Simulation summary

At the r2SCAN meta-GGA level, monoclinic V$_3$FeAs$_4$ (Pm, monoclinic) shows a V 3d partial density of states at the Fermi level per eV per V atom of 0.53, a Fe 3d partial density of states at the Fermi level per eV per Fe atom of 0.52, an As 4s partial density of states at the Fermi level per eV per As atom of 0.009 and an As 4p partial density of states at the Fermi level per eV per As atom of 0.11.